DFT results

r²SCAN on r²SCAN+rVV10 geometries predicts that a surface Ru atom (bonded to H and 9 Ru, and to 2 C of the adsorbate; 0.2 Å above the adsorbate-free surface's top heavy atom) beside the adsorbed product of the step Et* → CH2=CH2* + H* (earlier: Et is adsorbed alone) on clean Ru(0001) (coverage 0.99 per nm²) (remark: the product may have lower forms) has a ground-state q_Bader(Ru) of 0.19 e and a Bader charge on core-ionised Ru, counting the hole's positive charge of -0.12 e.